* C7H12N2O3 (P-1): r2SCAN+rVV10 mean Bader charge (C) 0.68 e, mean Bader charge (H) 0.15 e, mean Bader charge (O) -1.28 e, mean Bader charge (N) -1.34 e